formula, space group, functional, transverse elastic wave velocity in the polycrystal [km/s], Debye temperature ΘD from the average sound velocity [K]
SrCa₂Cu₃O₆ (strontium calcium copper oxide), "C2/m, No. 12", r2SCAN meta-GGA, 3.762, 541.7
O₈Si₂SnTi, "Pmmm, No. 47", DFT (PBEsol), 4.983, 775.1
Al₃GeSc₂Si, "Cm, No. 8", SevenNet-0 (machine-learned potential), 2.645, 340.2
Ti₃Cr₃Si₂ (titanium chromium silicide), "R32, No. 155", MACE-MPA-0 (machine-learned potential), 4.247, 596.2
ordered FeSi₁.₂₅Ge₀.₇₅, "C2, No. 5", DFT (PBEsol), 3.556, 478.5
La₆Pd₃PtGe₄ (lanthanum palladium platinum germanide), "C2, No. 5", PET-MAD-S 1.6 (machine-learned potential), 1.745, 198.1
Ta3NbMn2Ru6, I4mm, MACE-MPA-0 (machine-learned potential), 2.500, 336.4
Ti-Nb-Co-Ag compound Ti₂NbCo₄Ag, "P2/m, No. 10", PET-OMat-S (machine-learned potential), 2.473, 347.8
Sc-Fe-Ru-Pd compound Sc₈Fe₃RuPd₄, "I4/mmm, No. 139", SevenNet-0 (machine-learned potential), 1.583, 209.8
GeIn₈O₄Si₃, "C2, No. 5", SevenNet-l3i5 (machine-learned potential), 1.375, 162.9
Sc₃InGa₄O₁₂ (scandium indium gallium oxide), "C2/m, No. 12", DFT (PBEsol), 3.848, 574.9
BiCu₆PS₈, "F-43m, No. 216", PET-OMat-S (machine-learned potential), 1.974, 247.7
Au₈CdInSb₆ (gold cadmium indium antimonide), "Immm, No. 71", PET-OMat-S (machine-learned potential), 1.150, 135.1
C₃Lu₇NY, "Cm, No. 8", PET-MAD-S 1.6 (machine-learned potential), 2.038, 245.1
LuSc₃C₃ (lutetium scandium carbide), "Cc, No. 9", r2SCAN meta-GGA, 3.220, 443.3
Ta-W-Sn compound Ta₂WSn, "Ama2, No. 40", MACE-MPA-0 (machine-learned potential), 2.228, 285.3
La3Y5Ge3Se5, Cm, PET-OMat-S (machine-learned potential), 2.549, 281.9
V-Zn-Hg-Ga compound V₂ZnHg₃Ga₂, "Fmmm, No. 69", r2SCAN meta-GGA, 2.094, 272.8
Cu₂PdPt₃Rh₃Ti₃, "P-1, No. 2", PET-OMat-S (machine-learned potential), 2.851, 389.5
Pt6Cu3NiAl6, I4mm, PET-OMat-S (machine-learned potential), 2.095, 287.8
Ti-Mo-Fe-Ni compound Ti₁₂Mo₂FeNi, "Cmmm, No. 65", PET-OMat-S (machine-learned potential), 2.719, 361.4
IrRuRh3Pt2, Cm, PET-OMAD-S (machine-learned potential), 3.206, 441.0
As₂PSbY₄, "Cmmm, No. 65", PET-MAD-S 1.6 (machine-learned potential), 3.034, 339.8
Pd3Pt3AlIn, C2/m, SevenNet-0 (machine-learned potential), 1.855, 248.3
Cd₂HgZn₃Te₆ (cadmium mercury zinc telluride), "P31m, No. 157", DFT-LDA, 1.623, 173.8
As₃Cs₂PRu₄, "Amm2, No. 38", SevenNet-0 (machine-learned potential), 1.652, 189.1
Sc-Ir-Ni-Pt compound Sc₂IrNi₂Pt, "C2/m, No. 12", HSE06 hybrid DFT, 2.562, 345.9
Mn-Ru-Rh-Ga compound MnRuRh₂Ga₂, "Cm, No. 8", SevenNet-l3i5 (machine-learned potential), 2.215, 310.2
ScAl3Te6, R3, SevenNet-l3i5 (machine-learned potential), 1.712, 187.5
Sc5GeSeS4, C2/m, PET-OMAD-S (machine-learned potential), 3.597, 440.1
AgCuAlGaSe4, Pm, PET-MAD-S 1.6 (machine-learned potential), 2.067, 242.1
Mo-Co compound MoCo₅, "P-62m, No. 189", DFT (PBEsol), 3.630, 544.5